{"formula": "hexagonal Ag5Pt", "sg": "P-6m2", "xc": "PET-OMat-S (machine-learned potential)", "min. optical phonon freq. at Γ (imag. as negative) [cm-1]": 31.00}